{"compound": "the reaction Ni(CH3CH(CH3)NC(CH2)NCH(CH3)CH3)* → Ni* + CH3CH(CH3)NC(CH2)NCH(CH3)CH3* on Si-terminated NiSi2(111)", "method": "r2SCAN+rVV10//rev-vdW-DF2", "remark": "this method puts whole depositions too far uphill", "reaction energy (each species adsorbed separately) [eV]": -0.38}
{"compound": "P-segregated Rh(111)/wz-AlN(000-1) coincidence interface, N-terminated", "system": "A = 0.75 nm² per solute, coincidence lattice of 4:3 surface meshes, azimuthal rotation 30°, AlN strained by -0.1% and -0.1%", "method": "DFT (PBEsol)", "remark": "not checked against measurements; an idealized interface, with no sites tried inside the AlN", "segregation energy from a substitutional site in bulk Rh (negative if bound) (most stable site) [eV]": -1.39}
{"compound": "interstitial O2 in amorphous InGaZnO_x (In:Ga:Zn = 5:1:3)", "system": "site beside a cavity, triplet O2 when q = 0, metal-bonded through only one O, O–In bond length 2.59 Å", "method": "HSE06 (relaxed in HSE06)", "remark": "a learned potential made the glass; not checked against measurements, and a related check on crystals missed; one site in one model", "transition level below conduction band (0/-1) [eV]": 0.47}
{"compound": "alpha-quartz germania", "system": "oxygen divacancy, lowest-energy structure taken separately for each charge", "method": "HSE06 hybrid DFT", "remark": "the supercell may bias an open shell's anisotropy; not checked against measurements", "change in formation energy at a hydrostatic volume change of -1.5% (charge -1, Fermi level at the valence band top) [meV]": -21, "change in formation energy at a hydrostatic volume change of +1.5% (charge -1, Fermi level at the valence band top) [meV]": 16, "change in formation energy at -2% biaxial strain in the (001) plane (charge -1, Fermi level at the valence band top) [meV]": -28, "change in formation energy at +2% biaxial strain in the (001) plane (charge -1, Fermi level at the valence band top) [meV]": -15, "change in formation energy at -1% strain under uniaxial stress along [100] in the most favourable orientation (charge -1, Fermi level at the valence band top) [meV]": -2, "change in formation energy at +1% strain under uniaxial stress along [100] in the most favourable orientation (charge -1, Fermi level at the valence band top) [meV]": -4}
{"compound": "Mg/Zr co-doped zinc-blende AlN (16.7% Mg and 16.7% Zr, as fractions of cation sites)", "system": "fully relaxed Al32Mg8Zr8N48 supercell, one special quasi-random structure", "method": "DFT (PBEsol)", "remark": "not checked against measurements", "lattice constant a [Å]": 4.528}
{"compound": "beta-Si3N4", "space_group": "P63/m", "system": "Al on Si's site next to a vacancy of N, charge 0, on the N site with 3 Si at 1.73 Å", "method": "r2SCAN meta-GGA", "remark": "the vacancy's electrons may be shared out unevenly", "Bader charge of N (mean over 2 atoms 3.1 Å from the defect's centre) [e]": -2.30, "Bader charge of N (mean over 2 atoms 3.4 Å from the defect's centre) [e]": -2.30, "Bader charge of N (one atom 3.6 Å from the defect's centre) [e]": -2.30}
{"compound": "shorted metal/GaN/metal structure ((0001)-oriented wurtzite film, Hf(0001) electrodes)", "system": "8 cation planes thick, hcp Hf strained to fit the film, single domain", "method": "r2SCAN+rVV10", "remark": "this method missed its lab check; an interface reacted; includes any change in the interface's bonding", "change in the electron barrier on polarization switching (pointing away from the electrode minus toward it) [eV]": -1.27, "change in the electron barrier on polarization switching (pointing away from the electrode minus toward it, scaled to a thick film) [eV]": -1.21, "effective screening length [Å]": -0.040}
{"compound": "α-cristobalite SiO2(101) with 4.9 Q³ silanols per nm²", "system": "ordered monolayer of the aminosilane C15H35NSi (O-H* + R-SiMe2(NMe2) → O-SiMe2R* + HNMe2, R = undecyl), coverage 2.45 molecules nm⁻², 2 per surface cell", "method": "BEEF-vdW on rev-vdW-DF2 geometries", "remark": "this kind of calculation missed its lab check; such changes were mostly too negative", "change in work function on coating (the step in the vacuum level, with no band bending) [eV]": -0.73}
{"compound": "beta-lithium aluminide", "space_group": "Fd-3m, No. 227", "system": "cell and coordinates from the r²SCAN meta-GGA", "method": "HSE06 + Boltzmann transport with a constant mean free path", "remark": "the same calculation in r2SCAN missed its lab check; the mean Hall coefficient's sign depends on the scattering that is assumed", "apparent carrier density from the size of the mean Hall coefficient at 295 K [×10²² cm⁻³]": 5.19, "Hall mobility at 295 K per nm of mean free path [cm²/(V s)]": 0.233}
{"compound": "m-zirconium dioxide", "system": "Hg incorporated on the Zr sublattice, μ_tot(q = +2) = 0 μB, μ_tot(q = +1) = 1 μB", "method": "HISS", "remark": "the host also self-traps holes; such barriers missed their lab check, and real ones can be far lower", "classical capture barrier from the configuration-coordinate curves (hole capture at charge +1) [eV]": 0.01, "Marcus capture barrier (hole capture at charge +1) [eV]": 0.01}
{"compound": "gaseous GeMe3I", "system": "name: iodotrimethylgermane", "method": "CCSD(T)//ωB97X-D3(BJ)", "remark": "not checked against measurements", "vertical ionization energy [eV]": 9.03, "adiabatic ionization energy [eV]": 8.72, "adiabatic electron affinity (the anion is in loosely held pieces) [eV]": 0.16}
{"compound": "(2×2) oxygen-covered Ru(0001) surface (¼ ML in threefold hcp sites)", "system": "reaction Ru(tmm)(CO)3 → C7H5O3Ru* + H* (by C-H scission, on the surface's metal atoms; Ru(tmm)(CO)3 = tricarbonyl(trimethylenemethane)ruthenium), in-plane cell area 1.01 nm²", "method": "rev-vdW-DF2//r2SCAN+rVV10", "remark": "not checked against measurements", "reaction energy (from the separated reactants to the adsorbed products, with the surface annealed) [eV]": -2.05}
{"compound": "Sc-doped wurtzite AlN with Sc on 8.33% of cation sites", "system": "(0001) film, in-plane biaxial strain 0%, a single quasi-random Al44Sc4N48 configuration", "method": "r2SCAN meta-GGA", "remark": "the same calculation in r2SCAN+rVV10 missed its lab check", "electromechanical coupling kt² [%]": 8.9}
{"compound": "amorphous Al2O3 with 7.2 OH per nm²", "system": "reaction O-H* + WF6 → O-WF5* + HF at a full inhibitor layer of acetic acid (bound by AcOH + OH* → C2H3O2* + H2O; 5.4 per nm²), less one molecule per cell,, 1.11 nm² cell, gas at 10 Pa", "method": "transition-state theory on rev-vdW-DF2//r2SCAN+rVV10", "remark": "not checked against measurements; one patch of a glass that a learned potential made; the reference layer relaxed to a lower form; the slab has a lower form; with estimated vibrations", "Arrhenius activation energy of the reaction from the adsorbed state (400 °C) [eV]": 1.67, "log10 of the rate constant of the reaction from the adsorbed state in s⁻¹ (400 °C)": -1.5, "log10 of the reverse rate constant in s⁻¹ (400 °C)": 8.2, "log10 of the reaction probability per collision (400 °C)": -15.3}
{"compound": "diamond cubic silicon", "system": "complex of Sn on a lattice site and a N interstitial defect, charge +1, atom: Si with 1 N at 1.75 Å, 3 Si at 2.32 to 2.59 Å and 1 Sn at 2.71 Å, 1.8 Å from the defect", "method": "PBEsol ΔSCF on r2SCAN geometries", "remark": "such values missed their lab check; one k-point can split like atoms by about 0.3 eV; the frozen core may make Si's shifts 10 to 20% too large", "core-level Si 2p binding-energy shift (relative to the perfect crystal) [eV]": 1.06}
{"compound": "cubic copper", "space_group": "Fm-3m, No. 225", "system": "cleavage fracture along a (111) sheet of He_i defects, Γ_He = 4.52 nm⁻² (1 per 4 primitive 2D cells), cell charge q = 0, cleaved between atomic planes spaced by 2.06 Å", "method": "r2SCAN meta-GGA", "remark": "not checked against measurements; the guests' form in the crystal is probably only metastable", "change in the relaxed work of separation per He atom (its segregation energy from the crystal to the new surface, negative if it embrittles) [eV]": -4.17, "relative change in the relaxed work of separation (from the pure crystal's) [%]": -96.2, "relaxed work of separation (both faces together) [J/m²]": 0.121}
{"compound": "surface reaction MoO2(C2H5)F(ads) + H(ads) → MoO2F(ads) + C2H6(ads) on Mo(110)", "method": "harmonic transition-state theory on RPBE//rev-vdW-DF2", "remark": "the saddle is only one stage's, and another may be higher; DFT didn't follow the whole path", "log10 of the forward rate constant in s⁻¹ (200 °C, per site at unit coverages)": 7.6, "log10 of the forward rate constant in s⁻¹ (300 °C, per site at unit coverages)": 8.6, "log10 of the forward rate constant in s⁻¹ (400 °C, per site at unit coverages)": 9.4, "log10 of the backward rate constant in s⁻¹ (300 °C, per site at unit coverages)": 5.8}
{"compound": "CH2F2 adsorbed on fluorinated monoclinic HfO2(-111), with 18.3 F per nm²", "system": "coverage 0.76 per nm², intact", "method": "r2SCAN+rVV10", "remark": "the surface is metastable, as it has a lower form", "shortest bond from adsorbate F to surface Hf [Å]": 2.41, "largest change in C-F bond length on adsorption [Å]": 0.067, "largest change in C-H bond length on adsorption [Å]": -0.004}
{"compound": "+2 charged peroxide defect (self-trapped holes) in amorphous Ga2O3", "system": "on atoms within a few angstroms of one oxygen site at the valence band top, originally bonded to gallium atoms at 1.81, 1.90 and 1.94 Å", "method": "HSE06 (relaxed in HSE06)", "remark": "a learned potential made the glass; not checked against measurements, and a related check on crystals missed; one site in one model; includes a lasting rearrangement of the glass", "effective correlation energy U [eV]": -0.29}
{"compound": "CF3 adsorption complex on Si0.5Ge0.5(100)-(2x1) at an hydrogen coverage of one atom per dimer atom", "system": "molecular adsorbate, areal density 0.82 nm⁻²", "method": "r2SCAN+rVV10", "remark": "one random arrangement of the alloy; at best metastable, as a reacted form is lower in r2SCAN+rVV10; a bond of the surface opens", "deformation energy of the surface [eV]": 2.41, "deformation energy of the adsorbate [eV]": 0.23, "interaction energy of the deformed adsorbate and surface [eV]": -3.64, "nonlocal dispersion term of the adsorption energy [eV]": -0.19, "zero-point energy change on adsorption [eV]": 0.04, "highest harmonic wavenumber of the adsorbate [cm-1]": 1152}
{"compound": "amorphous InGaZnO_x (In/Ga/Zn molar ratio 10/1/1)", "system": "O atom (bonded to 4 In; 3.11 Å from the defect) at an O vacancy holding two H (charge +2; as one H on metal and a hydroxyl; the missing O was bonded to 3 In; nearest metals In at 1.8 Å, In at 2.3 Å, In at 2.3 Å, In at 3.2 Å and In at 3.6 Å)", "method": "r2SCAN meta-GGA", "remark": "not checked against measurements; a learned potential made the glass; without the cell's charged background, about 0.2 eV higher per unit of positive charge; with the core hole its sign may differ", "initial-state O 1s binding-energy shift (relative to its element's mean in the defect-free film) [eV]": 0.31, "initial-state O 1s binding-energy shift (relative to the same atom without the defect) [eV]": 0.25}
{"compound": "TiSi", "space_group": "Pnma", "system": "0.2 at.% excess Ti", "method": "PBEsol + dilute-defect thermodynamics", "remark": "the same calculation in r2SCAN missed its lab check on diffusion in compounds; a lower path may exist", "effective activation energy at 300 °C of diffusion by the Si antisite-vacancy pair, formation plus migration (along b) [eV]": 12.91}
{"compound": "alpha-gallium(III) nitride", "system": "complex of Ge incorporated on the Ga sublattice and a H interstitial defect, μ_tot(q = +2) = 0 μB, μ_tot(q = +1) = 1 μB, q = +2 in a metastable atomic configuration", "method": "r2SCAN meta-GGA", "remark": "one charge is never the lowest (negative U); the pair isn't bound at some charges; from an extrapolated curve; such barriers missed their lab check, and real ones can be far lower", "classical capture barrier from the configuration-coordinate curves (electron capture at charge +2) [eV]": 0.14, "Marcus capture barrier (electron capture at charge +2) [eV]": 0.07, "Marcus capture barrier (hole capture at charge +1) [eV]": 0.01}
{"compound": "splitting of chemisorbed SiH3F into adsorbed SiH3 and a fluorine adatom on Si-terminated NbSi2(10-12)", "method": "optB88-vdW//rev-vdW-DF2", "remark": "not checked against measurements", "reaction energy (each species adsorbed separately) [eV]": -0.18}
{"compound": "CH3NCH2(ads) → CH3NCH(ads) + H(ads) on the Co(0001) surface", "method": "rev-vdW-DF2", "C-H distance in the transition state (breaking bond) [Å]": 1.52, "magnitude of the transition state's imaginary frequency (rigid slab) [cm-1]": 794, "net Bader charge on the adsorbate in the transition state [e]": -0.54, "zero-point correction to the forward barrier [eV]": -0.11}
{"compound": "amorphous InGaZnO_x (In/Ga/Zn molar ratio 2/3/1)", "system": "H atom (neighbours Ga at 1.63 Å (which has 3 O), In at 2.07 Å (4 O); nearest O at 2.61 and 2.69 Å) at an O vacancy holding one H (charge 0; as H on metal; the missing O was bonded to 1 In and 2 Ga; nearest metals Ga at 1.9 Å, In at 1.9 Å, Ga at 2.1 Å, Ga at 3.1 Å and Ga at 3.6 Å)", "method": "LAK on r2SCAN geometries", "remark": "not checked against measurements; a learned potential made the glass; this form is never the stable one in HSE06", "isotropic ¹H hyperfine coupling [MHz]": 81, "principal ¹H hyperfine value (smallest in size) [MHz]": 68.0, "principal ¹H hyperfine value (middle in size) [MHz]": 69.0, "principal ¹H hyperfine value (largest in size) [MHz]": 105}
{"compound": "pair of neutral Ge and Pd atoms in vacuum", "system": "lowest-energy spin-unrestricted solution found", "method": "scalar-relativistic LDA", "remark": "unlike r2SCAN's", "net number of unpaired spins (1.3 Å apart)": 0.00}
{"compound": "wurtzite Al0.67Sc0.33N with Ga on 16.7% of the cation sites", "system": "(0001) film at 0% biaxial strain, one quasi-random Al24Sc16Ga8N48 cell", "method": "DFT (PBEsol)", "remark": "the same calculation in r2SCAN+rVV10 missed its lab check", "optical permittivity perpendicular to c": 5.60, "optical permittivity along c": 5.90}
{"compound": "amorphous HfO2 on amorphous In2O3", "system": "O atom (bonded to 2 In at 2.03 to 2.21 Å and 1 Hf at 2.04 Å; 1.0 Å into the amorphous In2O3 from the interface) in a stack", "method": "r2SCAN ΔSCF on HSE06 geometries", "remark": "atoms' shifts narrowly missed their lab check; one small model of the interface", "core-level O 1s binding-energy shift (relative to the mean line inside the amorphous In2O3) [eV]": -0.18}
{"compound": "Au adatom on a freestanding 1T-phase ZrSe2 monolayer", "method": "HSE06 hybrid DFT", "remark": "not checked against measurements", "formation energy when neutral (from fcc Au) [eV]": 1.64}
{"compound": "triclinic HZO", "space_group": "P-1, No. 2", "system": "P incorporated on the Hf sublattice, chemically ordered alloy", "method": "r2SCAN with HSE06 band edges", "remark": "this method missed its lab check", "highest stable charge [e]": 1, "lowest stable charge [e]": -1}
{"compound": "Zn-doped anatase TiO2 with 1 Zn on the Ti sublattice and 2 H at interstitial sites per 8 f.u.", "system": "lowest-energy configuration found, zero stress, space group P1", "method": "HSE06 on r2SCAN+rVV10 geometries", "remark": "not checked against measurements", "calculated band gap [eV]": 3.57}